Computed values

Within DFT (r2SCAN), the v_O-v_La associate in hexagonal La2O3 in No. 164 (lowest-energy structure taken separately for each charge) (remark: the supercell may bias an open shell's anisotropy; not checked against measurements) is found to have a rate of change of the formation energy with equibiaxial tensile strain in (001), charge -2, Fermi level at the top of the valence band of -118 meV/%, a rate of change of the formation energy with uniaxial-stress tensile strain along [100], q = -2, Fermi energy at the valence band edge, lowest value over orientations of -27 meV/% and a maximum strain derivative of the defect formation energy over orientations, uniaxial tension along [100], charge state -2, Fermi level at the VBM of -14 meV/%.

Within ωB97M-V//ωB97X-D3(BJ), the gas-phase dissociation ZrCp2Cl⁻ → ZrCpCl + Cp⁻ (remark: not checked against measurements; a ground state's spin is unsure) is found to have a fragmentation energy at 0 K of 3.26 eV.